First-principles data

[optB86b-vdW] 6-layer stack of BN in Ab Ca Ab Ca Ab Bc stacking, registry given bottom first, anions in caps (remark: not checked against measurements): distance between neighboring atomic planes at the interface of layers 1 and 2 from the bottom = 3.255 Å, distance between neighboring atomic planes at the interface of layers 2 and 3 from the bottom = 3.246 Å, distance between neighboring atomic planes at the interface of layers 3 and 4 from the bottom = 3.246 Å, distance between neighboring atomic planes at the interface of layers 4 and 5 from the bottom = 3.247 Å, distance between neighboring atomic planes at the interface of layers 5 and 6 from the bottom = 3.258 Å